crystal, symmetry, system, theory, remark, result
3C-SiC, F-43m, "Pd on C's site, charge +2, no free-carrier scattering, 1e20 defects/cm³", HSE06 (partly with r2SCAN force constants) + T-matrix and Boltzmann transport, "the same calculation in r2SCAN missed its lab check on dopants that give free carriers; may not be converged in the phonon mesh; from a small supercell, whose images affect the defect strongly", κ_lat at room temperature with the defects modeled as pure mass disorder 207 W/mK
α-Al2O3, -, "hydrogen interstitial, charge -1, no free-carrier scattering, averaged over directions", PBEsol (partly with r2SCAN force constants) + T-matrix and Boltzmann transport, the same calculation in r2SCAN missed its lab check on dopants that give free carriers; the defect's scattering is probably a little low, "κph (T = 300 K, n_def = 1 × 10¹⁷ cm⁻³) 36.5 W/mK; kL (300 K, defect conc. 1e18 cm⁻³) 36.4 W/mK; lattice thermal conductivity at room temperature for a defect concentration of 1 × 10¹⁹ cm⁻³ 35.9 W/mK; phononic thermal conductivity at room temperature with 1 × 10²⁰ defects per cubic centimeter 31.8 W/mK; lattice thermal conductivity κL (300 K, 1e21 defects/cm³) 19.7 W/mK"
monoclinic Ga2O3, -, "oxygen-site phosphorus, threefold (two tetrahedral Ga neighbors) O site, charge -1, P relaxed off the site, no free-carrier scattering, 1e20 defects/cm³, averaged over directions", r2SCAN + T-matrix and Boltzmann transport, this method missed its lab check on dopants that give free carriers; the defect's scattering is probably a little low, lattice thermal conductivity at room temperature with a boundary scattering length of 20 nm 5.05 W/mK; lattice thermal conductivity at room temperature with a boundary scattering length of 100 nm 7.72 W/mK; lattice thermal conductivity at room temperature with a boundary scattering length of 1000 nm 11.5 W/mK
GaN, -, "lithium interstitial, charge +1, no free-carrier scattering, 1e20 defects/cm³, averaged over directions", r2SCAN + T-matrix and Boltzmann transport, this method missed its lab check on dopants that give free carriers; the defect's scattering is probably a little low, lattice thermal conductivity at room temperature with a boundary scattering length of 20 nm 17.2 W/mK; lattice thermal conductivity at room temperature with a boundary scattering length of 100 nm 40.7 W/mK; lattice thermal conductivity at room temperature with a boundary scattering length of 1000 nm 88.5 W/mK
C, Fd-3m, "nitrogen on a lattice site, charge +1, no free-carrier scattering", r2SCAN + T-matrix and Boltzmann transport, this method missed its lab check on dopants that give free carriers, "κph (T = 300 K, n_def = 1 × 10¹⁷ cm⁻³) 2340 W/mK; kL (300 K, defect conc. 1e18 cm⁻³) 2330 W/mK; lattice thermal conductivity at room temperature for a defect concentration of 1 × 10¹⁹ cm⁻³ 2250 W/mK; phononic thermal conductivity at room temperature with 1 × 10²⁰ defects per cubic centimeter 1820 W/mK; lattice thermal conductivity κL (300 K, 1e21 defects/cm³) 1130 W/mK"
zincblende Ge0.5Si0.5, F-43m, "phosphorus interstitial, ordered model, charge +1, no free-carrier scattering, 1e20 defects/cm³", HSE06 (partly with r2SCAN force constants) + T-matrix and Boltzmann transport, "the same calculation in r2SCAN missed its lab check on dopants that give free carriers; from a small supercell, whose images affect the defect strongly; the real, disordered material conducts heat much less well; rough, as an atom is too loosely held to be harmonic", phonon thermal conductivity at room temperature including only the defect's force-constant perturbation and not its mass 57.9 W/mK
c-BN, -, "iron interstitial, charge +2, no free-carrier scattering, 1e20 defects/cm³", r2SCAN + T-matrix and Boltzmann transport, "this method missed its lab check on dopants that give free carriers; the defect's scattering is probably a little low; rough, as a distortion around the defect is nearly unstable", phonon thermal conductivity at room temperature including only the defect's force-constant perturbation and not its mass 242 W/mK
monoclinic HfO2, P21/c, "Mo on Hf's site, charge +2, no free-carrier scattering, 1e20 defects/cm³, axes a < b < c", r2SCAN + T-matrix and Boltzmann transport, this method missed its lab check on dopants that give free carriers; the defect's scattering is probably a little low; the host's anharmonic force constants fit less well than usual, lattice thermal conductivity κ_lat in the [100] direction at room temperature 11.8 W/mK; κL along b at room temperature 13.0 W/mK; κ_lat normal to the ab plane at room temperature 10.1 W/mK